Sn3HgPb2S6 (P-31m) / HISS+SOC (remark: doubtful: the cell and its end members may not have kept one structure) / enthalpy of mixing ΔH_mix from the P-3m1 end members SnHgS2 and SnPbS2: 67.59 meV per atom